PET-MAD-S 1.6 (machine-learned potential) predicts that tetragonal TiW₄Ru₅ (P4/mmm, #123) (+1.6% biaxial strain in the (001) plane) has a strain-induced change in total energy of 10.36 meV per atom and a direction-averaged in-plane stress σ_ip (positive for tension) of 7.040 GPa.
MACE-MPA-0 (machine-learned potential) gives triclinic Y₄MnCuTi₂O₁₂ (P1̄, #2) (-4.5% biaxial strain in the (001) plane) a strain-induced change in total energy of 36.27 meV per atom and a direction-averaged in-plane stress σ_ip (positive for tension) of -10.41 GPa.
PET-OMat-S (machine-learned potential) predicts that trigonal TaSi₅C₆ (P3m1, #156) (-2.4% biaxial strain in the (11-20) plane, other dimensions held) has a strain-induced change in total energy of 21.95 meV per atom and a direction-averaged in-plane stress σ_ip (positive for tension) of -13.87 GPa.
PBEsol gives monoclinic ordered CoGe₀.₅Si₀.₅ (P2₁, #4) (+1% biaxial strain in the (001) plane) a strain-induced change in total energy of 2.337 meV per atom and a direction-averaged in-plane stress σ_ip (positive for tension) of 3.451 GPa.
SevenNet-l3i5+D3(BJ) (machine-learned potential) gives ScIn2AlO6 (R3) (+1% uniaxial strain along [1-100]) a strain-induced change in total energy of 0.758 meV per atom and a stress along the uniaxial loading direction (positive for tension) of 2.147 GPa.
LDA gives trigonal ordered Ge₀.₂₅Si₀.₇₅ (P3m1, #156) (+1.5% biaxial strain in the (0001) plane) a strain-induced change in total energy of 6.172 meV per atom and a direction-averaged in-plane stress σ_ip (positive for tension) of 3.165 GPa.
PBE predicts that trigonal Mg₂PBr (P3m1, #156) (-3.6% biaxial strain in the (0001) plane) has a strain-induced change in total energy of 22.67 meV per atom and a direction-averaged in-plane stress σ_ip (positive for tension) of -4.530 GPa.
PBE predicts that Zr6GaSn (P-6m2) (-3% biaxial strain in the (0001) plane, other dimensions held) (remark: doubtful) has a strain-induced change in total energy of 33.78 meV per atom.
MACE-MPA-0 (machine-learned potential) gives rhombohedral GeSi₁₃ (R3m, #160) (-1% uniaxial strain along [1-100]) a strain-induced change in total energy of 0.804 meV per atom and a stress along the uniaxial loading direction (positive for tension) of -1.262 GPa.
PET-OMat-S (machine-learned potential) gives trigonal GaAlSbBi (P3m1, #156) (+0.75% biaxial strain in the (0001) plane) a strain-induced change in total energy of 1.022 meV per atom and a direction-averaged in-plane stress σ_ip (positive for tension) of 0.676 GPa.
rev-vdW-DF2 gives hexagonal BN (+0.5% biaxial strain in the (0001) plane) a strain-induced change in total energy of 1.399 meV per atom and a direction-averaged in-plane stress σ_ip (positive for tension) of 5.275 GPa.
SevenNet-l3i5 (machine-learned potential) gives Heusler AuCuZn₂ (Fm3̄m, #225) (-1% uniaxial strain along [111]) a strain-induced change in total energy of 0.285 meV per atom and a stress along the uniaxial loading direction (positive for tension) of -0.631 GPa.